Calculated properties

[Si(C2O4)2(OH)(H2O)]⁻(aq), octahedral, singlet, ligand bound by 4 carboxyl O; ligand, in any protonation state: oxalate | ωB97M-V/SMD//B3LYP-D4 with no outer waters | smallest Si–O_carboxyl WBI 0.48 | maximum bond order (Wiberg) between Si and a coordinated carboxyl O 0.50 | Si-OH bond order (Wiberg) 0.67 | Wiberg bond index (WBI) of the Si–water bond 0.38